Calculated properties

## AsBaNi (Pnma, #62)
r2SCAN+rVV10 results
ρλ along the worst axis: 90.8 ×10⁻¹⁶ Ω m²

## Ba3Cu (P4/mmm, #123)
r2SCAN results
DOS at the Fermi level: 0.71 per eV per atom

## CaMgPt (P-62m, #189)
r2SCAN results
ρλ along the worst axis: 22.0 ×10⁻¹⁶ Ω m²

## Cs2Mg3AcF12 (R-3m)
r2SCAN results
nearest-neighbour bond length d(Mg–F): 1.97 Å
nearest-neighbour bond length d(Ac–F): 2.49 Å
nearest-neighbour bond length d(Cs–F): 2.89 Å

## CeZr2N4 (R-3m)
r2SCAN + spin-orbit coupling results
spin splitting of the valence band: 0.00 meV
coefficient α of the SOC-induced valence-band spin splitting: 0.00 eV Å
conduction-band spin splitting: 0.00 meV
CB spin-splitting coefficient α: 0.00 eV Å

## BaCuIn2Sn (I4mm, #107)
r2SCAN results
remark: metallic, and in good metals electrons carry most of the heat
Wiedemann–Franz estimate of κ_e at T = 300 K: 33 W/(m·K)
B/G: 1.90
longitudinal elastic wave velocity (v_l): 3.50 km/s
shear sound velocity: 1.95 km/s
Debye velocity: 2.17 km/s
T_Debye: 217 K
lower limit of lattice thermal conductivity: 0.46 W/(m·K)

## CaMg30MnO32 (P4/mmm, #123)
r2SCAN+U results
formation energy: -3.00 eV atom⁻¹

## BiGa2La (P4/mmm, #123)
r2SCAN+rVV10 results
magnitude of C_Q(Ga): 28.4 MHz
highest-frequency Ga NQR line: 16.1 MHz
principal component of the electric field gradient at the bismuth site: 43.2 ×10²¹ V/m²
η of the EFG at Bi: 0.00
magnitude of C_Q(Bi): 440 MHz
highest-frequency Bi NQR line: 73.4 MHz